Computed values

BiSc3O6 [P21/m]; r2SCAN+rVV10; magnetic moment: 0.00 μ_B/atom
Li2Pd5Te [I4/mmm]; r2SCAN; magnetic moment: 0.00 μ_B/atom
GaGe3N5 [Pna21]; r2SCAN; magnetic moment: 0.00 μ_B/atom
BaVAg$_6$ [P4/nmm]; r2SCAN; magnetic moment: 0.00 μ_B/atom
LaAlGe$_3$ [R$\bar{3}$m]; r2SCAN; magnetic moment: 0.00 μ_B/atom
NaCuMnGeO$_4$ [Pc]; r2SCAN+U (remark: the magnetic order is undecided); magnetic moment: 0.62 μ_B/atom
DyV$_8$O$_{12}$ [C2/c]; r2SCAN+U (remark: 4f moments left out; the magnetic order is undecided); magnetic moment: 0.24 μ_B/atom
Ti8Si [P6/mmm]; r2SCAN; magnetic moment: 0.00 μ_B/atom